| compound | space group | case | theory | remark | result |
|---|---|---|---|---|---|
| CuKO | I4/mmm, tetragonal | biaxially strained by -1.5% in the (001) plane | r2SCAN+D3(BJ) | - | energy relative to the unstrained cell 2.455 meV/atom; mean in-plane stress, positive in tension -1.417 GPa |
| As2Be2Bi2GeSn | C2, monoclinic | - | HSE06 | doubtful | theoretical band gap 0.24 eV |
| BaBiO6Ta | P312, trigonal | - | MS-PBEl | - | theoretical band gap 1.58 eV |
| Cs3H4KO4 | P1, triclinic | - | PBEsol | doubtful: it relaxed to a cell whose proportions differ from the given one's by over 8% | longitudinal speed of sound in a polycrystal 3.037 km/s; transverse speed of sound in a polycrystal 1.631 km/s; elastic Debye temperature 212.2 K |
| ClF6K | R-3, rhombohedral | +1.5% strain applied along the [11-20] axis | SevenNet-l3i5 (machine-learned potential) | doubtful | energy relative to the unstrained cell 0.217 meV/atom; uniaxial stress, positive in tension 0.306 GPa |
| Al2CuHf2Ni3 | P-4m2, tetragonal | - | PET-OMat-S (machine-learned potential) | - | formation energy -0.57 eV/atom |
| AsBiPSbTi4 | P2/m, monoclinic | biaxially strained by +1.5% in the (001) plane | MACE-MPA-0 (machine-learned potential) | - | energy relative to the unstrained cell 3.247 meV/atom; mean in-plane stress, positive in tension 1.788 GPa |
| MoW5 | P-3m1, trigonal | lattice parameters set to Ta5Mo values | PBEsol | - | density of states within about 0.2 eV of the Fermi level 0.526 states/eV per atom; Drude plasma energy (mean over directions) 6.984 eV; Drude plasma energy (in the basal plane) 6.983 eV; Drude plasma energy (along c) 6.985 eV; resistivity times mean free path, ρλ (mean over directions) 8.810 10⁻¹⁶ Ω m²; resistivity times mean free path, ρλ (in the basal plane) 8.825 10⁻¹⁶ Ω m² |
| PtS2Se2Sn | C2/m, monoclinic | +1.6% strain applied along the [001] axis | rVV10 | - | volume 23.9 Å³/atom |
| Al3GaInN5 | Imm2, orthorhombic | lattice parameters set to Sc3GaInN5 values | r2SCAN | - | lowest optical phonon at the zone centre (negative if imaginary) -267.4 cm⁻¹; mean electronic relative permittivity 7.264; long-wavelength refractive index (mean over directions) 2.695 |
| MgPbYZn2 | I-4m2, tetragonal | - | r2SCAN+SOC | - | formation energy -0.30 eV/atom |
| K2O2Sr | C2/m, monoclinic | - | MACE-MPA-0+D3(BJ) (machine-learned potential) | - | volume 22.7 Å³/atom |